Simulation summary

| crystal | case | theory | remark | result |
|---|---|---|---|---|
| amorphous InGaZnO4 of low density (5.53 g/cm³) | O atom (bonded to 1 In and 3 Zn; 3.96 Å from the defect) at an O vacancy holding two H (charge 0; as two H on metals; the missing O was bonded to 1 Ga and 2 Zn; nearest metals Zn at 1.7 Å, Ga at 2.2 Å, Zn at 2.6 Å, Zn at 3.3 Å and Ga at 3.7 Å) | DFT (r2SCAN) | not checked against measurements; a learned potential made the glass; includes a lasting rearrangement of the glass; with the core hole its sign may differ | initial-state O 1s binding-energy shift (relative to its element's mean in the defect-free film) 0.05 eV; initial-state O 1s binding-energy shift (relative to the same atom without the defect) 0.06 eV |
| V_O defect in the interface region of a-Al2O3 on a-SiO2 | 2.1 Å into a-Al2O3 from interface 2, 3 Al neighbors (EF = E_VBM of a-Al2O3, μ set by O2 molecules) | DFT (r2SCAN) | one site in one model; includes a wider rearrangement of the stack; not checked against measurements | formation energy (charge +1) 4.13 eV |